TaFe6Zn (P4/mmm) by WC -> net magnetization 1.45 μ_B/atom
HfMnRhCo (F-43m) by WC -> net magnetization 1.23 μ_B/atom
Ni8CuAg (P4/m) by r2SCAN -> net magnetization 0.54 μ_B/atom
GdZnAsO (P4/nmm) by v2-sregTM -> net magnetization 1.75 μ_B/atom
Pb2FeMoO6 (I4/m) by WC -> net magnetization 0.40 μ_B/atom
Pd5Mn2Sb (I4/mmm) by LDA (remark: not the ground state) -> net magnetization 1.06 μ_B/atom
Sc5CoGa4 (P4/mmm), under biaxial strain of -3% in the (001) plane, other dimensions fixed by PBEsol -> net magnetization 0.05 μ_B/atom
Zr3VSb2As2 (P-6m2) by rMS-RPBEl -> net magnetization 0.21 μ_B/atom
CuMn2Co3O8 (R-3m) by PBE+U -> net magnetization 0.00 μ_B/atom
Y2ScNi9 (R-3m), 3 GPa by PBEsol -> net magnetization 0.02 μ_B/atom
Mn2Ge (P63/mmc), spins alternating (11-20) planes by HSE06 -> net magnetization 0.00 μ_B/atom
V9O17 (P-1), ε_biax = +1.5% in the (001) plane by r2SCAN+SOC -> net magnetization 0.42 μ_B/atom